First-principles data

## Rh(111) (clean surface), Al atom (bonded to H and 2 C, and to 3 Rh of the surface) of intact adsorbed AlHMe2, coverage = 1.01/nm2
r²SCAN+rVV10 results
remark: at best metastable, as a reacted form is lower
bond length Al-H: 1.58 Å
bond length Al-C: 2.29 Å
shortest bond length Al-Rh (to the surface): 2.45 Å
longest bond length Al-Rh (to the surface): 2.46 Å
height above the adsorbate-free surface's top heavy atom: 2.0 Å

## H-terminated Si(100)-(2×1) (one H per dimer atom), Al atom (bonded to H and 3 Cl) of intact adsorbed AlCl3, coverage = 0.85/nm2
r²SCAN+rVV10 results
bond length Al-H: 1.80 Å
shortest bond length Al-Cl: 2.08 Å
longest bond length Al-Cl: 2.10 Å
height above the adsorbate-free surface's top heavy atom: 2.6 Å

## pristine NiAl(110), Al atom (bonded to H and N, and to 2 Ni of the surface) of intact adsorbed AlH3(NMe3), coverage = 1.08/nm2
r²SCAN+rVV10 results
bond length Al-H: 1.60 Å
bond length Al-N: 2.07 Å
bond length Al-Ni (to the surface): 2.41 Å
height above the adsorbate-free surface's top heavy atom: 2.0 Å